{"formula": "In2MnZnF6", "sg": "No. 225", "case": "-3% [110] uniaxial strain, lateral dimensions fixed", "xc": "PBEsol+DMFT", "largest local d moment surviving at long times in the paramagnet [μ_B]": 4.899, "largest instantaneous d-shell magnetic moment [μ_B]": 4.909}